Computed values

amorphous-phase Hf2Si2O5N2, reaction Si-N + HBr → Si-Br + H-N of one molecule with one Si-N bond, at one 1.75 Å bond picked for a low transition state and as typical, with the attacked Si bonded to 2 O and 2 N, and the leaving N to 3 Si at angles of 110° and 120° to the bond by transition-state theory on r²SCAN+rVV10 (remark: not checked against measurements; a learned potential made the glass; other bonds change too; the search is unsure in glasses with a metal; includes the molecule's move from another atom, where it may react more easily; the attacked bond doesn't fully break; a higher saddle may lie on the way; no tunnelling or back reaction) -> log10 rate coefficient (s⁻¹, molecule already at the bond, 400 °C) 10.3, log10 rate coefficient (s⁻¹, molecule already at the bond, 900 °C) 11.4
the reaction AlCl3* → AlCl2* + Cl* on Al-terminated RuAl(100) precovered with 1.9 PF3 per nm², 1.07 nm² cell by RPBE//rev-vdW-DF2 -> activation barrier relative to the adsorbed reactant 0.44 eV, TS energy vs. gas-phase reactant -0.96 eV
Ni2Al3 intermetallic (P-3m1), freestanding (11-20) thin film (t = 1.2 nm), 6 atomic layers by PBEsol on rescaled r²SCAN geometries (remark: not checked against measurements) -> energy per atom relative to the bulk crystal at 0 K 0.264 eV per atom, excess energy normalized by the nominal surface area at 0 K 1.88 J/m²
wet-etch step in which aqueous HF2⁻ and NH4⁺ together break the Ge-Si bond of the SiGe model GeH(SiH3)2-SiH3, 3 further explicit waters, etchant at 1 mol/L, its parts already together, direct path with no adduct by LC-ωPBE-D3(BJ)/SMD//B3LYP-D4 (remark: this method missed its lab check; the change with temperature is unreliable; ωB97M-V's barriers for Ge and SiGe are far above those from measured etch rates) -> log10 of the Eyring rate constant per bond (s⁻¹) at 80 °C and 1 M preassociated etchant -16.0
the reaction SiH2I2* → SiH2I* + I* on Ni/Si-terminated NiSi(111) precovered with 8.6 CO per nm², 1.16 nm² cell by optB88-vdW//rev-vdW-DF2 (remark: the same calculation in rev-vdW-DF2 missed its lab check on clean surfaces' barriers; the layer rearranges into a higher form than its reference, and a lower one may exist) -> TS energy vs. gas-phase reactant 1.47 eV
amorphous In-Ga-Zn-O (In:Ga:Zn = 10:1:1), In atom (neighbours O at 2.11, 2.14, 2.15, 2.25 and 2.31 Å; H at 1.87 Å; nearest metal In at 2.95 Å; 1.87 Å from the defect) at interstitial H (charge -1; as H on metal; nearest metals In at 1.9 Å, In at 2.2 Å, Ga at 2.9 Å, Zn at 2.9 Å and In at 3.1 Å) by r²SCAN ΔSCF (remark: not checked against measurements; a learned potential made the glass; usually not the lowest form at this charge; without the cell's charged background, about 0.2 eV higher per unit of positive charge) -> ΔBE(In 3d) relative to the In mean in the defect-free film 0.01 eV
fluorinated rutile SnO2 (110) facet with 9.3 × 10¹⁴ F atoms/cm², reaction Sn(NMe2)* + 3 F* → Sn vacancy + SnF3(NMe2)(g) at a top Sn atom (originally bonded to 5 O and 1 F), 1.29 nm² cell by r²SCAN+rVV10 (remark: not checked against measurements; a ligand is more a radical than an anion; electrons also move or pair; its electronic state is in doubt; sensitive to the slab's thickness) -> ΔE_des of the etch product 6.42 eV
hydroxylated β-Ga2O3(010), with 5.8 terminal OH and 5.8 bridging OH per nm², reaction O-H* + Sn(NMe2)4 → O-Sn(NMe2)3* + HNMe2 (first ligand exchange), 1.37 nm² cell by r²SCAN+rVV10 -> saddle-point distance R(H···N) of the bond formed in the reaction 1.31 Å, saddle-point distance R(Sn···O) of the bond formed in the reaction 2.40 Å, TS bond length of the scissile O-H bond 1.20 Å, TS bond length of the scissile Sn-N bond 2.15 Å, saddle-point imaginary-mode frequency (lower bound) 971 cm^-1
rutile TiO2, clean (110) surface, ordered monolayer of the phosphonic acid C6H6F9O3P (R-PO(OH)2 → RPO3H* + H*, R = 1H,1H,2H,2H-perfluorohexyl, H* on a surface anion) by r²SCAN+rVV10 on rev-vdW-DF2 geometries (remark: not checked against measurements; sensitive to the slab's thickness; a small difference, which magnifies errors) -> reaction energy per additional molecule as coverage goes from 2.09 to 2.61 nm⁻² (negative if favourable) -2.9 eV
Rh(hfac)(CO)2 adsorbed on Rh(111) precovered with 7.6 H per nm², 1.57 nm² cell, hfac: hexafluoroacetylacetonate by rev-vdW-DF2 -> adsorbate net charge from Bader charge analysis -0.86 e, Δφ on adsorption 0.40 eV, ω_max of the adsorbate (harmonic) 3060 cm^-1
hydroxylated α-Al2O3(0001), with 15.3 bridging OH per nm², band of the symmetric Mo-F stretch of F bonded to Mo (one mode per cell) at the reacting site after the step O-MoF5* + H2O → O-MoF4(OH)* + HF (earlier: MoF6 binds at O-H and loses F as HF), 1.4 nm² cell by PBEsol (remark: not checked against measurements; the product may have lower forms; less sure, as it couples to atoms that were held) -> absolute IR intensity A per cell (E-field perpendicular to the surface) 52 km/mol
the reaction (CH3)2NNH2* → CH3N(CH2)NH2* + H* on Ir(111) precovered with 2.5 Me-amd per nm², 1.61 nm² cell, Me-amd: N,N'-dimethylacetamidinate by harmonic transition-state theory on rev-vdW-DF2 (remark: this method missed its lab check on clean surfaces' barriers; may be too fast, as any rise to the separated fragments isn't counted) -> log10(k_f/s⁻¹) at 200 °C 5.7, log10(k_f/s⁻¹) at 300 °C 6.9, log10(k_f/s⁻¹) at 400 °C 7.8